First-principles data

formula	space group	system	method	remark	log10 of the equilibrium pairing constant (the pairs' concentration over the product of the lone atoms', all per host atom, in dilute solution at 100 °C)	log10 of the equilibrium pairing constant (the pairs' concentration over the product of the lone atoms', all per host atom, in dilute solution at 400 °C)
molybdenum	Im3̄m	Si_Mo + H_i defect complex, 108 atoms in the defect-free supercell	PBEsol on rescaled r²SCAN geometries	not checked against measurements; only an order of magnitude, with no vibrational entropy	1.6	1.4